Computed values

## HfSr2SiO6 (space group Fm-3m, cubic)
r²SCAN+D3(BJ)-ATM results
lowest optical phonon frequency at Γ (imaginary shown as negative): 96.60 cm⁻¹
average high-frequency dielectric constant: 3.932
n∞ (orientational average): 1.983
extraordinary minus ordinary refractive index: 0.000

## MoW (space group Cmmm, orthorhombic), ε_biax = +2.4% in the (100) plane
DFT (r2SCAN) results
lowest optical phonon frequency at Γ (imaginary shown as negative): 139.0 cm⁻¹